the surface reaction CH3OH* + O* ⟶ CH3O* + OH* on the Ru(0001) slab was studied in harmonic transition-state theory on rev-vdW-DF2 (remark: this method missed its lab check on barriers), where its log10 of the forward rate constant in site⁻¹ s⁻¹ at 200 °C and unit coverages equals 8.7, its log10 of the forward rate constant in site⁻¹ s⁻¹ at 300 °C and unit coverages equals 9.3, its log10 of the forward rate constant in site⁻¹ s⁻¹ at 400 °C and unit coverages equals 9.8 and its lg(k_rev/s⁻¹) at 300 °C, site-normalised, unit coverages equals 9.7.
Within harmonic transition-state theory on optB88-vdW//rev-vdW-DF2, Al(CH3)3Cl* + Rh(PF3)2* → Rh(CH3)(PF3)2* + Al(CH3)2Cl* on Rh(111) (remark: the same calculation in rev-vdW-DF2 missed its lab check on barriers; a pose with a barely broken bond is lower; a lower path, on which other bonds change too, may exist; only an estimate, as no saddle converged) is found to have a log10 of the forward rate constant in site⁻¹ s⁻¹ at 200 °C and unit coverages of 7.3, a log10 of the forward rate constant in site⁻¹ s⁻¹ at 300 °C and unit coverages of 8.0 and a log10 of the forward rate constant in site⁻¹ s⁻¹ at 400 °C and unit coverages of 8.5.
Within harmonic transition-state theory on optB88-vdW//rev-vdW-DF2, the H-elimination step cyclo[CH2CH2CH2CH2CHCH]* → cyclo[CH2CH2CH2CHCHCH]* + H* on an Mo(321) slab (remark: the same calculation in rev-vdW-DF2 missed its lab check on barriers) is found to have a log10 of the rate constant of the forward reaction in s⁻¹ at 200 °C of 11.0, a log10 of the rate constant of the forward reaction in s⁻¹ at 300 °C of 11.5, a log10 of the rate constant of the forward reaction in s⁻¹ at 400 °C of 11.8, a lg(k_rev/s⁻¹) at 300 °C, site-normalised, unit coverages of 3.6 and a log₁₀ of the surface reaction probability per collision from the gas phase at 300 °C of 0.0.
Within harmonic transition-state theory on rev-vdW-DF2, the reaction Ir(MeCp)(chd)* + H* → Ir(chd)* + MeCpH* on Ir(111) (MeCpH: 1-methylcyclopentadiene, chd: 1,3-cyclohexadiene) (remark: this method missed its lab check on barriers; only an estimate, as no saddle converged) is found to have a log10 of the forward rate constant in site⁻¹ s⁻¹ at 200 °C and unit coverages of 2.8, a log10 of the forward rate constant in site⁻¹ s⁻¹ at 300 °C and unit coverages of 4.5, a log10 of the forward rate constant in site⁻¹ s⁻¹ at 400 °C and unit coverages of 5.7 and a lg(k_rev/s⁻¹) at 300 °C, site-normalised, unit coverages of -16.7.